compound	space group	case	method	remark	result
fluorinated (-111) surface of monoclinic HfO₂ with 18.3 F atoms per nm²	-	reaction Hf(CH3CN)2* + 4 F* → Hf vacancy + HfF4(CH3CN)2(g) at a top Hf atom (originally bonded to already come out onto the surface, 6.3 Å from its site, and has 6 F), reconstructed surface, 1.31 nm² cell	HSE06-D3(BJ)//r2SCAN+rVV10	not checked against measurements; the surface has many rebuilt forms, and lower ones may exist; the surface is metastable, as it has a lower form	etch product desorption energy 4.19 eV
gas-phase dissociative ionization e⁻ + Co(CO)(NO)(NCMe) → Co(CO)(NO) + MeCN⁺ + 2 e⁻	-	NCMe: acetonitrile	PBE0-D3(BJ)//ωB97X-D3(BJ)	not checked against measurements	thermochemical onset at 0 K 12.93 eV
gas-phase dissociation Zn(OH)(Me-amd) → Zn(Me-amd) + OH	-	Me-amd: N,N'-dimethylacetamidinato	r2SCAN-D4//ωB97X-D3(BJ)	not checked against measurements	dissociation energy at 0 K 4.12 eV
the second intermediate in the aqueous cleavage of the Ge-O bond of Ge(OH)3-OSiH3 (a cluster model of SiGe's oxide) by NH3	-	3 further explicit waters, etchant at 1 mol/L, associative path; at this point: adduct	ωB97M-V/SMD//B3LYP-D4	-	Wiberg bond order (WBO) of the germanium–oxygen bond to the leaving group 0.58; intrinsic atomic orbital (IAO) charge on the Ge center 1.66 e; net atomic charge of the leaving O from IAO population analysis -1.01 e; WBI of the newly formed Ge–N bond 0.45
gaseous Si(CF3)F2	-	name: difluoro(trifluoromethyl)silicon	CCSD(T)//ωB97X-D3(BJ)	-	adiabatic electron affinity Eea 2.74 eV
S-containing symmetric tilt CSL boundary Σ13 (320)[001] in fcc-Cu	-	Cu-site substitution, solute areal density 4.34 nm⁻²	LAK + Landauer transport	the same calculation in r2SCAN missed its lab check on pure metals' clean boundaries; the solute changed the boundary's structure; may not be converged	ΔγGB (specific resistance change from the clean GB) 0.629 fΩ m²; resistance-area product 0.749 fΩ m²; mean probability of electron backscattering at the interface 46.5 %; Landauer conductance per unit area 0.6214 ×10¹⁵ S/m²
3C-SiC	-	arsenic-on-carbon substitution (AsC)	r2SCAN with HSE06 band edges	a further charge may be stable; this method missed its lab check	q_max (stable charge states) 1 e; minimum stable charge state 0.00 e
OH-terminated α-cristobalite SiO₂(101), 4.9 single SiOH/nm²	-	reaction O-SiH2(NEt2)* + O → O-SiH(NEt2)* + OH (hydrogen abstraction by a radical; following O-H* + SiH2(NEt2)2 → O-SiH2(NEt2)* + HNEt2; the grafted Si is bonded to one O of the surface), 1.63 nm² surface cell	rev-vdW-DF2//r2SCAN+rVV10	not checked against measurements	energy of adsorption before reaction, with negative values for bound states -0.20 eV; energy of the separated products relative to the separated reactants -0.64 eV
interfacial S in the Rh(111)/bcc-Ta(110) coincidence-lattice supercell	-	1 solute per 0.75 nm², 6:5 surface unit cell match, twist angle 19.5°, Ta strain -0.4% and -2.4%	PBEsol	the same calculation in r2SCAN missed its lab check; an idealized interface, with no sites tried inside the Ta; the conductor would break within itself first	Rice-Wang ΔW_sep per solute, solute retained on the cleaved Rh surface (< 0 embrittling) -2.38 eV
SiO2 on the polar faces of 4H-SiC (model 4)	-	regular C-C bond with added H (charge +1; 0.2 Å into the 4H-SiC from the interface at the Si face (0001) of 4H-SiC; nearest its centre are C at 1.1 Å, H at 1.4 Å and C at 1.5 Å) in a stack	PBEsol on HSE06 geometries	atoms' shifts narrowly missed their lab check; one small model of the interface; the passivant doesn't stay bonded at the defect	defect-induced initial-state O 1s CLS of a single atom at 2.7 Å from the centre of the defect 0.66 eV; defect-induced initial-state C 1s CLS of a single atom at 2.8 Å from the centre of the defect 0.34 eV; defect-induced initial-state Si 2p CLS of a single atom at 3.1 Å from the centre of the defect 0.42 eV; defect-induced initial-state O 1s CLS of a single atom at 3.1 Å from the centre of the defect 1.35 eV; defect-induced initial-state Si 2p CLS of a single atom at 3.6 Å from the centre of the defect 0.80 eV; defect-induced initial-state Si 2p CLS of a single atom at 3.8 Å from the centre of the defect 1.27 eV
β-Si₃N₄(0001), surface coverage 6.0 NH₂ nm⁻² and 6.0 NH nm⁻²	-	reaction N-H* + HfBr4 → N-HfBr3* + HBr (first ligand exchange), 1.50 nm² surface cell	r2SCAN+rVV10	not checked against measurements	energy of the separated products relative to the separated reactants -0.05 eV; energy of reaction from isolated reactants to isolated products, at the best site identified -0.79 eV; energy change from separated reactants to products still adsorbed on the surface -0.79 eV; desorption energy of the gaseous product 0.73 eV
substitutional N at the O site in an amorphous SiO₂ stack between TaN(001) electrodes with 4.0 extra O/nm²	-	distance to the outermost electrode plane 2.3 Å, interface 1, neighbours: 1 Si, 1 Ta, sheet density 8.0×10¹³ cm⁻²	LAK	one site in one model; not checked against measurements	defect formation energy at the electrode Fermi level, referenced to N₂ and O₂ molecules 2.80 eV
otherwise clean Si (001)-2×1 surface with −3.0% in-plane lattice strain	-	reaction Cl* + H* → HCl(g) (recombinative desorption) at the two atoms of one dimer (Si-Cl and Si-H), 2.22 nm² surface cell	rev-vdW-DF2//r2SCAN+rVV10	r2SCAN+rVV10 missed its lab check on barriers; no saddle was found	activation energy barrier (Ea) 2.59 eV
Pt₂Si	I4/mmm, no. 139	[110] tensile deformation with full transverse and shear relaxation	r²SCAN	past the peak, where the crystal may have given way	transverse strain along [001] at 2.5% tensile strain -1.9 %
the gas-phase reaction ReO3(OMe) → ReO3 + OMe	-	-	a collision-limit estimate on ωB97M-V//PBE0-D3(BJ)	not checked against measurements	log10 of the upper-bound first-order rate constant (s⁻¹) in the high-pressure limit at 200 °C -23.8; log10 of the upper-bound first-order rate constant (s⁻¹) in the high-pressure limit at 300 °C -16.4; log10 of the upper-bound first-order rate constant (s⁻¹) in the high-pressure limit at 400 °C -11.2
C	Fd-3m	Ti on C's site	DD-RSH-CAM	this method missed its lab check on levels	zero-phonon line for hole capture in charge state -1 4.27 eV; Franck-Condon shift dFC for capture of a hole by a center of charge -1 0.20 eV; average phonon energy for hole capture in charge state -1 66 meV; ΔEb (classical, nonradiative hole capture, q = -1) 20.20 eV; luminescence peak if a centre of charge -1 captures a hole radiatively 4.07 eV; emission bandwidth at 300 K for hole capture by a center of charge -1 0.30 eV
CH₃N(CH₃)CH₂CHN(CH)CH₃(ads) → CH₃N(CH₃)CH₂CHN(C)CH₃(ads) + H(ads) on CoAl(110) with mixed Al/Co termination	-	-	harmonic transition-state theory on RPBE//rev-vdW-DF2	-	lg(k_fwd/s⁻¹) at 200 °C 9.7; lg(k_fwd/s⁻¹) at 300 °C 10.3; lg(k_fwd/s⁻¹) at 400 °C 10.8; log10 of the reverse rate constant in s⁻¹ at 300 °C, per site at unit coverages 4.6
gas-phase ligand exchange GeCl4 + Al(N(CH3)2)3 → GeCl3N(CH3)2 + Al(N(CH3)2)2Cl	-	-	ωB97M-V//ωB97X-D3(BJ)	-	κ_Eck at 100 °C for the highest-lying TS 1; κ_Eck at 200 °C for the highest-lying TS 1; κ_Eck at 300 °C for the highest-lying TS 1; κ_Eck at 400 °C for the highest-lying TS 1
bare Co(0001)	-	reaction EtOH → C2H5O* + H* (by C-H scission; EtOH = ethanol), 0.84 nm² cell	r2SCAN+rVV10	-	Bader charge of the reacting Co atom at the transition state 0.08 e; Bader charge of the reacting C atom at the transition state -0.16 e; Bader charge of the reacting H atom at the transition state -0.11 e
amorphous ternary oxide containing indium and gallium in a mole ratio of 1 to 1	-	O atom (neighbours Ga at 1.89 Å (which has 4 O), Ga at 1.95 Å (4 O), Ga at 2.00 Å (5 O); 2.4 Å from the defect) at an O vacancy holding two H (charge +1; as H2; the missing O was bonded to 3 Ga; nearest metals Ga at 1.8 Å, Ga at 2.2 Å, Ga at 2.3 Å, Ga at 3.3 Å and In at 3.4 Å)	r²SCAN	a learned potential made the glass; it may ionize in a larger cell; this form is never the stable one in HSE06	s-orbital spin population in the atom's PAW sphere 0.006 electrons; p contribution to the atom's net spin in its projector augmented-wave (PAW) sphere 0.027 electrons
the gas-phase silylation Ga(CH3)3 + SiH4 → Ga(SiH3)(CH3)2 + CH4	-	-	PBE0-D3(BJ)//ωB97X-D3(BJ)	not checked against measurements	ΔH‡ (298 K, singlet path, vs. separated reactants) 120.8 kJ mol⁻¹
L21 Cu₂HfAl	-	-	r2SCAN + SOC + Boltzmann transport	the same calculation in r2SCAN missed its lab check	phonon-limited electron mean free path at 295 K, calculated as ρλ divided by the phonon-limited resistivity 9.01 nm; current-weighted electron mean free path at 295 K 9.14 nm
non-crystalline In–Ga–Zn oxide with [In]:[Ga]:[Zn] = 2:1:1	-	O atom (neighbours Zn at 2.04 Å (which has 4 O), In at 2.18 Å (5 O), In at 2.20 Å (5 O), In at 2.25 Å (6 O)), melt-quench model no. 3, without defects, 1 eV smearing, energy calibration from the experimental ZnO peak position	r2SCAN with a full core hole	not checked against measurements; a learned potential made the glass	O K-edge absorption cross section at the 1st of 2 peaks 1.14 Mb; σ_peak (O K-edge, 2nd of 2 peaks) 0.69 Mb
one Ne atom on free-standing graphene with a six-atom hole (one ring)	-	-	transition-state theory on rev-vdW-DF2 on r2SCAN+rVV10 geometries	not checked against measurements; rough, by a factor of ten or more; no tunnelling	log10 of the crossing frequency in s⁻¹ through a single pore from the gas at 1 bar, 25 °C 4.1; log10 of the crossing frequency in s⁻¹ through a single pore from the gas at 1 bar, 400 °C 5.8